Calculated properties

| compound | case | functional | remark | relative energy E_rel (bulk P42/mnm rutile = 0) [meV per cation] | bulk energy difference ΔE (parent crystal minus P42/mnm rutile) [meV per cation] |
|---|---|---|---|---|---|
| a free-standing (112) film of 8 cation layers cut from anatase (I41/amd) TiO2 | bare | PBEsol on r2SCAN+rVV10 geometries | not checked against measurements; these methods wrongly put other TiO2 phases below rutile | 136.5 | -63.4 |